Simulation summary

non-crystalline SiO<sub>2</sub> with 4.1 surface OH groups per square nanometer, reaction C2H3O2* + NH3 → AcOH + NH2* at a full inhibitor layer of acetic acid (bound by AcOH + OH* → C2H3O2* + H2O; 3.4 per nm²), 1.45 nm² surface unit cell by r2SCAN+rVV10 (remark: one patch of a glass that a learned potential made; the slab has a lower form) → Bader net atomic charge of the reacting Si at the saddle point 3.32 e, Bader net atomic charge of the reacting N at the saddle point -1.48 e, Bader net atomic charge of the reacting H at the saddle point 0.59 e
non-crystalline Si<sub>3</sub>N<sub>4</sub> with 4.3 surface NH<sub>2</sub> and 4.3 surface NH per square nanometer, reaction C2H3O2* + H2 → AcOH + H* at a full inhibitor layer of acetic acid (bound by AcOH + NH2* → C2H3O2* + NH3; 4.3 per nm²), 1.16 nm² surface unit cell by r2SCAN+rVV10 (remark: one patch of a glass that a learned potential made; the slab has a lower form) → Bader net atomic charge of the reacting Si at the saddle point 3.13 e